Relaxed structures from a DFT study of interstitial Ti at the 30° Shockley partial in Ge (Fd-3m)

They can include metastable forms and reference structures, such as a clean host or a free molecule. Learned potentials proposed many of the starting structures, and made any amorphous part.

The defect in the dipole's cell (Ge576Ti, net moment 2.1 μB), relaxed in r2SCAN:
577
Lattice="21.4749 -19.7064 0.976 20.3655 19.7064 -0.8394 0 0 16.0607" pbc="T T T"
Ge 12.512 9.406 -0.334
Ge 28.772 10.254 -0.28
Ge 17.227 6.141 -0.156
Ge 26.494 6.963 -0.193
Ge 26.474 9.412 -0.198
Ge 14.846 10.223 -0.208
Ge 14.904 12.691 -0.173
Ge 21.942 2.861 -0.054
Ge 17.279 3.683 -0.089
Ge 24.244 3.687 -0.085
Ge 24.189 6.14 -0.137
Ge 19.548 6.957 -0.129
Ge 19.531 9.415 -0.141
Ge 21.85 10.234 -0.14
Ge 21.861 12.692 -0.108
Ge 17.233 13.528 -0.106
Ge 24.175 13.514 -0.139
Ge 24.211 15.97 -0.07
Ge 17.302 15.985 -0.038
Ge 19.638 16.813 -0.013
Ge 19.744 -0.416 0.086
Ge 15.199 0.403 0.078
Ge 22.042 0.406 0.059
Ge 26.882 -2.861 0.25
Ge 12.935 -0.431 0.161
Ge 12.97 -2.902 0.291
Ge 29.234 -6.987 0.427
Ge 31.637 -3.556 0.372
Ge 10.749 -6.303 0.462
Ge 31.545 -6.127 0.53
Ge 10.742 -3.897 0.462
Ge 8.412 -7.023 0.586
Ti 33.971 -5.289 0.721
Ge 6.146 -2.897 0.706
Ge 34.052 -2.713 0.859
Ge 6.204 -0.412 0.88
Ge 3.948 0.426 0.979
Ge 41.3 -0.421 1.114
Ge 39.017 0.425 1.177
Ge 4.23 2.884 1.2
Ge 6.598 3.681 1.28
Ge 34.282 -0.298 1.373
Ge 6.641 6.146 1.369
Ge 34.564 3.771 1.497
Ge 34.585 6.211 1.539
Ge 8.991 6.923 1.587
Ge 32.256 3.011 1.715
Ge 29.957 7.013 1.67
Ge 29.944 9.45 1.695
Ge 11.349 10.214 1.658
Ge 9.6 -0.654 1.798
Ge 11.434 2.806 1.759
Ge 13.754 3.665 1.841
Ge 13.712 6.129 1.757
Ge 27.667 6.156 1.801
Ge 16.04 6.953 1.834
Ge 16.035 9.418 1.813
Ge 25.317 10.227 1.821
Ge 25.318 12.676 1.848
Ge 18.459 2.862 1.942
Ge 25.418 2.868 1.921
Ge 20.771 3.681 1.943
Ge 27.71 3.703 1.851
Ge 20.714 6.136 1.887
Ge 23.027 6.955 1.873
Ge 23.006 9.409 1.863
Ge 18.363 10.236 1.863
Ge 18.389 12.697 1.899
Ge 20.713 13.52 1.911
Ge 30.087 -0.394 1.994
Ge 25.55 0.412 2.008
Ge 20.764 15.978 1.988
Ge 23.085 16.808 1.963
Ge 16.286 -0.42 2.138
Ge 23.251 -0.415 2.054
Ge 11.749 0.38 2.142
Ge 18.585 0.408 2.092
Ge 18.768 -16.809 2.193
Ge 21.09 -15.983 2.17
Ge 21.137 -13.525 2.246
Ge 21.065 -3.688 2.204
Ge 16.42 -2.876 2.226
Ge 23.376 -2.869 2.204
Ge 16.526 -12.684 2.306
Ge 23.463 -12.708 2.262
Ge 16.525 -10.235 2.331
Ge 23.475 -10.247 2.292
Ge 18.835 -9.418 2.29
Ge 25.804 -9.435 2.343
Ge 18.81 -6.964 2.278
Ge 25.782 -6.971 2.321
Ge 14.172 -6.165 2.348
Ge 21.122 -6.144 2.265
Ge 14.128 -3.712 2.295
Ge 28.086 -3.674 2.297
Ge 28.105 -6.138 2.425
Ge 9.584 -3.011 2.437
Ge 30.414 -2.823 2.357
Ge 32.223 0.658 2.368
Ge 30.484 -10.299 2.521
Ge 11.896 -9.459 2.457
Ge 11.882 -7.021 2.482
Ge 32.819 -7.027 2.643
Ge 7.259 -6.218 2.614
Ge 7.28 -3.78 2.659
Ge 7.576 0.372 2.804
Ge 35.215 -6.206 2.883
Ge 35.281 -3.686 2.894
Ge 37.643 -2.9 2.959
Ge 2.835 -0.426 2.981
Ge 0.552 0.419 3.042
Ge 37.905 -0.436 3.178
Ge 35.66 0.425 3.303
Ge 7.798 2.82 3.269
Ge 35.705 2.906 3.457
Ge 10.173 6.068 3.631
Ge 33.429 7.014 3.567
Ge 10.169 3.574 3.694
Ge 31.097 3.891 3.692
Ge 31.092 6.297 3.69
Ge 12.511 6.917 3.742
Ge 12.518 9.397 3.7
Ge 28.79 10.237 3.735
Ge 26.506 6.968 3.819
Ge 26.48 9.418 3.816
Ge 14.855 10.214 3.815
Ge 14.95 2.851 3.893
Ge 28.87 2.891 3.854
Ge 17.272 3.677 3.929
Ge 24.253 3.684 3.928
Ge 17.219 6.137 3.861
Ge 24.201 6.139 3.876
Ge 19.542 6.955 3.886
Ge 19.53 9.414 3.873
Ge 21.849 10.235 3.874
Ge 14.92 12.685 3.904
Ge 21.868 12.693 3.906
Ge 17.247 13.526 3.916
Ge 24.185 13.515 3.874
Ge 24.232 15.973 3.94
Ge 28.904 0.42 3.98
Ge 21.95 2.863 3.959
Ge 17.29 15.985 3.999
Ge 19.625 16.813 4.013
Ge 19.794 -0.413 4.087
Ge 26.638 -0.412 4.068
Ge 15.073 0.4 4.127
Ge 22.091 0.409 4.06
Ge 22.22 -16.816 4.17
Ge 17.642 -15.97 4.227
Ge 24.559 -15.989 4.193
Ge 17.592 -3.695 4.232
Ge 24.558 -3.694 4.233
Ge 19.894 -2.868 4.201
Ge 12.766 -0.458 4.239
Ge 17.673 -13.515 4.294
Ge 24.616 -13.528 4.273
Ge 19.988 -12.698 4.264
Ge 26.955 -12.72 4.342
Ge 19.992 -10.241 4.294
Ge 15.367 -9.421 4.349
Ge 22.31 -9.425 4.297
Ge 15.344 -6.972 4.343
Ge 22.285 -6.967 4.283
Ge 24.604 -6.152 4.312
Ge 17.649 -6.148 4.287
Ge 12.972 -2.904 4.313
Ge 26.874 -2.86 4.268
Ge 13.068 -10.262 4.432
Ge 26.979 -10.25 4.364
Ge 29.324 -6.957 4.447
Ge 31.692 -3.603 4.437
Ge 29.318 -9.439 4.494
Ge 10.701 -6.173 4.486
Ge 10.684 -3.711 4.495
Ge 8.409 -7.023 4.603
Ge 31.657 -6.093 4.568
Ge 6.19 -2.926 4.712
Ge 6.402 -0.46 4.827
Ge 34.072 -2.853 4.874
Ge 4.102 0.407 4.944
Ge 32.309 0.643 4.928
Ge 41.237 -0.422 5.177
Ge 38.951 0.417 5.25
Ge 4.254 2.876 5.204
Ge 34.449 -0.417 5.259
Ge 6.614 3.676 5.275
Ge 6.654 6.145 5.373
Ge 34.585 3.786 5.483
Ge 32.291 2.996 5.598
Ge 34.592 6.221 5.55
Ge 9 6.933 5.595
Ge 29.952 7.02 5.738
Ge 29.943 9.455 5.739
Ge 11.342 10.264 5.667
Ge 11.404 2.787 5.79
Ge 13.704 6.112 5.78
Ge 27.661 6.159 5.823
Ge 16.037 9.406 5.835
Ge 25.315 10.225 5.836
Ge 30.259 -0.367 5.908
Ge 25.413 2.869 5.944
Ge 13.738 3.643 5.865
Ge 27.704 3.706 5.859
Ge 20.717 6.138 5.899
Ge 16.035 6.941 5.855
Ge 23.029 6.955 5.883
Ge 23.005 9.408 5.876
Ge 18.365 10.228 5.88
Ge 18.398 12.689 5.917
Ge 25.313 12.673 5.869
Ge 20.721 13.518 5.925
Ge 18.464 2.863 5.953
Ge 20.774 3.682 5.956
Ge 20.776 15.976 5.996
Ge 23.098 16.81 5.971
Ge 16.324 -0.422 6.103
Ge 23.222 -0.416 6.102
Ge 18.613 0.409 6.073
Ge 25.512 0.414 6.073
Ge 18.757 -16.815 6.217
Ge 21.081 -15.983 6.194
Ge 21.062 -3.689 6.221
Ge 16.424 -2.877 6.232
Ge 23.372 -2.87 6.221
Ge 21.132 -13.524 6.265
Ge 16.532 -12.679 6.316
Ge 23.458 -12.702 6.281
Ge 16.526 -10.231 6.347
Ge 23.477 -10.241 6.308
Ge 18.836 -9.416 6.307
Ge 18.807 -6.962 6.298
Ge 25.796 -6.961 6.333
Ge 21.118 -6.145 6.284
Ge 14.134 -3.715 6.316
Ge 28.101 -3.661 6.31
Ge 11.576 0.354 6.266
Ge 11.897 -9.462 6.444
Ge 25.807 -9.427 6.359
Ge 11.887 -7.027 6.444
Ge 14.178 -6.167 6.356
Ge 28.126 -6.132 6.416
Ge 30.436 -2.804 6.368
Ge 30.49 -10.287 6.529
Ge 32.832 -6.957 6.608
Ge 7.252 -6.224 6.635
Ge 9.551 -3 6.586
Ge 7.258 -3.788 6.707
Ge 35.172 -6.149 6.829
Ge 35.231 -3.68 6.9
Ge 2.905 -0.423 6.938
Ge 7.393 0.412 6.929
Ge 37.593 -2.881 6.982
Ge 0.621 0.42 7.012
Ge 37.746 -0.412 7.24
Ge 9.53 -0.648 7.262
Ge 7.764 2.845 7.302
Ge 35.444 0.455 7.359
Ge 35.657 2.921 7.475
Ge 10.165 6.079 7.647
Ge 33.431 7.018 7.581
Ge 10.152 3.586 7.715
Ge 31.155 3.705 7.687
Ge 31.139 6.167 7.695
Ge 12.515 9.417 7.701
Ge 12.504 6.933 7.752
Ge 26.494 6.964 7.836
Ge 26.474 9.413 7.832
Ge 14.853 10.233 7.822
Ge 28.772 10.255 7.751
Ge 14.887 12.703 7.845
Ge 29.068 0.45 7.932
Ge 14.967 2.849 7.906
Ge 28.867 2.897 7.861
Ge 17.281 3.681 7.943
Ge 24.244 3.688 7.944
Ge 17.229 6.138 7.876
Ge 24.189 6.141 7.893
Ge 19.549 6.956 7.902
Ge 19.533 9.414 7.89
Ge 21.852 10.233 7.891
Ge 21.866 12.691 7.924
Ge 17.226 13.522 7.915
Ge 24.179 13.514 7.893
Ge 26.761 -0.408 8.049
Ge 21.942 2.862 7.976
Ge 17.291 15.983 7.992
Ge 24.215 15.97 7.961
Ge 19.63 16.812 8.015
Ge 19.743 -0.415 8.115
Ge 15.2 0.401 8.11
Ge 22.041 0.407 8.088
Ge 22.237 -16.815 8.178
Ge 17.616 -15.98 8.245
Ge 24.573 -15.989 8.197
Ge 17.583 -3.692 8.249
Ge 24.562 -3.687 8.245
Ge 19.884 -2.869 8.216
Ge 12.936 -0.432 8.192
Ge 17.661 -13.521 8.311
Ge 24.624 -13.528 8.281
Ge 19.979 -12.702 8.281
Ge 19.991 -10.243 8.31
Ge 22.311 -9.424 8.312
Ge 22.292 -6.965 8.296
Ge 17.636 -6.147 8.304
Ge 24.612 -6.147 8.322
Ge 12.971 -2.902 8.321
Ge 26.884 -2.86 8.278
Ge 26.964 -12.724 8.35
Ge 26.983 -10.252 8.376
Ge 13.05 -10.243 8.448
Ge 15.36 -9.426 8.366
Ge 15.332 -6.976 8.361
Ge 29.319 -9.434 8.503
Ge 29.321 -6.949 8.452
Ge 10.749 -6.302 8.492
Ge 10.742 -3.896 8.493
Ge 31.666 -3.591 8.469
Ge 8.412 -7.022 8.617
Ge 31.655 -6.087 8.565
Ge 6.149 -2.895 8.737
Ge 34.035 -2.826 8.9
Ge 6.206 -0.411 8.911
Ge 3.951 0.429 9.009
Ge 41.299 -0.422 9.143
Ge 39.015 0.421 9.203
Ge 4.233 2.887 9.23
Ge 6.601 3.686 9.309
Ge 34.263 -0.379 9.376
Ge 6.645 6.152 9.398
Ge 34.562 3.775 9.524
Ge 34.584 6.213 9.569
Ge 8.994 6.937 9.613
Ge 32.257 3.006 9.744
Ge 29.957 7.014 9.7
Ge 29.944 9.452 9.726
Ge 11.342 10.267 9.677
Ge 9.601 -0.654 9.829
Ge 11.435 2.807 9.789
Ge 13.712 6.133 9.786
Ge 27.666 6.159 9.83
Ge 16.036 9.416 9.838
Ge 13.754 3.667 9.872
Ge 27.708 3.706 9.878
Ge 20.716 6.136 9.918
Ge 16.041 6.952 9.865
Ge 23.028 6.955 9.904
Ge 23.007 9.409 9.894
Ge 18.363 10.237 9.894
Ge 25.317 10.227 9.852
Ge 18.389 12.699 9.919
Ge 25.319 12.676 9.88
Ge 20.714 13.52 9.938
Ge 30.086 -0.383 10.027
Ge 25.546 0.414 10.036
Ge 18.46 2.861 9.973
Ge 25.416 2.869 9.95
Ge 20.771 3.68 9.975
Ge 20.763 15.979 10.013
Ge 23.084 16.808 9.992
Ge 23.248 -0.415 10.083
Ge 18.586 0.407 10.123
Ge 18.766 -16.813 10.222
Ge 21.088 -15.984 10.2
Ge 21.062 -3.689 10.232
Ge 23.371 -2.869 10.23
Ge 16.287 -0.421 10.169
Ge 11.75 0.381 10.172
Ge 21.137 -13.525 10.276
Ge 16.525 -12.684 10.335
Ge 23.463 -12.708 10.292
Ge 23.476 -10.247 10.322
Ge 18.834 -9.417 10.32
Ge 18.809 -6.964 10.308
Ge 25.789 -6.969 10.346
Ge 21.12 -6.144 10.294
Ge 14.129 -3.712 10.326
Ge 28.075 -3.677 10.329
Ge 16.42 -2.876 10.257
Ge 16.524 -10.235 10.361
Ge 25.804 -9.432 10.37
Ge 14.172 -6.165 10.379
Ge 28.115 -6.143 10.425
Ge 30.391 -2.811 10.394
Ge 32.237 0.648 10.378
Ge 30.489 -10.283 10.54
Ge 11.896 -9.458 10.488
Ge 11.882 -7.02 10.513
Ge 9.585 -3.01 10.468
Ge 32.834 -6.953 10.607
Ge 7.259 -6.217 10.646
Ge 7.282 -3.779 10.69
Ge 35.179 -6.151 10.799
Ge 7.578 0.374 10.835
Ge 35.244 -3.684 10.886
Ge 37.614 -2.888 10.981
Ge 2.835 -0.426 11.009
Ge 0.552 0.419 11.07
Ge 37.896 -0.43 11.203
Ge 35.64 0.411 11.296
Ge 7.799 2.823 11.299
Ge 35.699 2.894 11.476
Ge 33.429 7.014 11.597
Ge 10.17 3.578 11.722
Ge 31.097 3.89 11.717
Ge 10.173 6.074 11.657
Ge 31.092 6.296 11.719
Ge 12.507 9.418 11.715
Ge 12.507 6.932 11.766
Ge 26.506 6.969 11.849
Ge 26.481 9.418 11.847
Ge 14.851 10.214 11.839
Ge 28.79 10.237 11.765
Ge 14.923 12.685 11.792
Ge 14.95 2.852 11.922
Ge 28.866 2.9 11.882
Ge 17.219 6.138 11.891
Ge 24.201 6.14 11.907
Ge 19.542 6.955 11.917
Ge 19.529 9.415 11.902
Ge 21.849 10.235 11.905
Ge 21.864 12.694 11.936
Ge 17.245 13.531 11.936
Ge 24.183 13.515 11.905
Ge 28.894 0.432 12.004
Ge 21.951 2.863 11.99
Ge 17.272 3.677 11.96
Ge 24.253 3.685 11.958
Ge 17.282 15.992 12.012
Ge 24.231 15.973 11.969
Ge 19.62 16.814 12.037
Ge 19.794 -0.414 12.118
Ge 26.633 -0.409 12.095
Ge 22.091 0.409 12.091
Ge 22.22 -16.816 12.199
Ge 24.559 -15.988 12.222
Ge 19.894 -2.869 12.231
Ge 15.074 0.4 12.157
Ge 17.636 -15.975 12.253
Ge 17.67 -13.519 12.322
Ge 24.616 -13.527 12.303
Ge 19.985 -12.7 12.293
Ge 19.99 -10.242 12.324
Ge 22.309 -9.426 12.326
Ge 22.284 -6.968 12.311
Ge 24.603 -6.152 12.335
Ge 17.649 -6.148 12.318
Ge 17.593 -3.695 12.263
Ge 24.546 -3.694 12.26
Ge 12.973 -2.904 12.344
Ge 26.856 -2.859 12.29
Ge 12.767 -0.458 12.27
Ge 26.956 -12.718 12.37
Ge 26.979 -10.248 12.391
Ge 15.367 -9.421 12.38
Ge 15.344 -6.972 12.374
Ge 13.068 -10.262 12.463
Ge 29.318 -9.435 12.516
Ge 29.322 -6.952 12.458
Ge 10.702 -6.173 12.518
Ge 10.685 -3.71 12.526
Ge 31.675 -3.588 12.461
Ge 8.41 -7.023 12.634
Ge 31.652 -6.076 12.559
Ge 6.189 -2.926 12.742
Ge 34.061 -2.834 12.874
Ge 6.402 -0.46 12.856
Ge 32.304 0.645 12.944
Ge 4.1 0.407 12.973
Ge 41.235 -0.421 13.203
Ge 4.253 2.876 13.233
Ge 34.445 -0.408 13.273
Ge 38.951 0.424 13.27
Ge 6.613 3.675 13.305
Ge 6.652 6.145 13.402
Ge 34.585 3.78 13.506
Ge 32.29 2.994 13.624
Ge 34.592 6.217 13.578
Ge 8.999 6.93 13.623
Ge 11.339 10.261 13.699
Ge 11.403 2.789 13.819
Ge 13.701 6.117 13.804
Ge 29.953 7.019 13.767
Ge 29.944 9.454 13.769
Ge 30.25 -0.353 13.927
Ge 13.736 3.646 13.891
Ge 27.703 3.708 13.89
Ge 20.717 6.138 13.929
Ge 27.661 6.16 13.854
Ge 16.033 6.945 13.883
Ge 23.029 6.954 13.914
Ge 16.033 9.412 13.86
Ge 23.005 9.408 13.907
Ge 18.362 10.23 13.909
Ge 25.315 10.224 13.867
Ge 18.386 12.691 13.943
Ge 25.312 12.672 13.9
Ge 18.464 2.863 13.984
Ge 25.412 2.87 13.975
Ge 20.774 3.682 13.986
Ge 20.713 13.518 13.955
Ge 20.771 15.977 14.022
Ge 23.095 16.809 13.999
Ge 16.324 -0.422 14.133
Ge 23.222 -0.416 14.133
Ge 18.613 0.409 14.104
Ge 25.511 0.414 14.103
Ge 18.756 -16.81 14.244
Ge 21.081 -15.982 14.222
Ge 21.131 -13.523 14.294
Ge 16.531 -12.681 14.345
Ge 23.457 -12.703 14.31
Ge 23.475 -10.242 14.338
Ge 18.836 -9.417 14.337
Ge 18.808 -6.963 14.328
Ge 21.119 -6.145 14.313
Ge 14.135 -3.715 14.347
Ge 21.061 -3.69 14.252
Ge 28.076 -3.659 14.331
Ge 16.426 -2.877 14.263
Ge 23.369 -2.87 14.252
Ge 11.576 0.355 14.295
Ge 16.526 -10.232 14.377
Ge 25.805 -9.43 14.386
Ge 25.788 -6.964 14.359
Ge 14.178 -6.168 14.387
Ge 28.115 -6.129 14.422
Ge 30.397 -2.79 14.363
Ge 11.897 -9.463 14.475
Ge 11.887 -7.027 14.475
Ge 30.487 -10.289 14.55
Ge 32.813 -6.961 14.592
Ge 9.551 -3 14.617
Ge 7.251 -6.224 14.666
Ge 35.24 -6.176 14.747
Ge 7.257 -3.788 14.737
Ge 35.26 -3.619 14.876
Ge 37.619 -2.867 15.013
Ge 2.902 -0.424 14.967
Ge 0.617 0.419 15.04
Ge 7.391 0.411 14.959
Ge 9.529 -0.648 15.292
Ge 37.759 -0.4 15.268
Ge 7.762 2.844 15.332
Ge 35.454 0.454 15.372
Ge 35.657 2.922 15.502
Ge 33.433 7.014 15.61
Ge 10.151 3.584 15.745
Ge 31.155 3.704 15.715
Ge 10.162 6.077 15.678
Ge 31.14 6.166 15.725
Ge 12.503 6.925 15.781
Ge 14.965 2.851 15.934
Ge 28.867 2.898 15.892
Ge 29.069 0.452 15.961
Ge 26.763 -0.408 16.078
Ge 22.234 -16.816 16.207
Ge 24.571 -15.993 16.227
Ge 19.886 -2.87 16.249
Ge 17.617 -15.98 16.275
Ge 17.66 -13.521 16.341
Ge 24.62 -13.533 16.31
Ge 19.979 -12.702 16.311
Ge 19.991 -10.243 16.34
Ge 22.311 -9.425 16.343
Ge 22.292 -6.965 16.326
Ge 17.638 -6.148 16.335
Ge 17.584 -3.692 16.28
Ge 24.56 -3.686 16.277
Ge 26.959 -12.734 16.381
Ge 26.972 -10.263 16.406
Ge 15.361 -9.427 16.396
Ge 15.333 -6.977 16.392
Ge 24.613 -6.146 16.353
Ge 13.051 -10.246 16.479
Ge 29.315 -9.468 16.537
